First-principles data

Task: estimate the PBEsol+D3(BJ) result for LiOH (space group P4/nmm).
Answer: energy of formation -1.65 eV/atom
Experimentally, it has a formation enthalpy of -484.93 kJ/mol (298.15 K).

Task: estimate the PBEsol result for Li3La3Si4 (space group Amm2).
Answer: energy of formation -0.26 eV/atom

Task: estimate the PBEsol result for PtNi3GeSi (space group P3m1).
Answer: energy of formation -0.42 eV/atom

Q: What does PET-MAD-S 1.6 (machine-learned potential) give for SrTe<sub>2</sub> (space group Pa-3)?
A: The energy of formation is -1.28 eV/atom.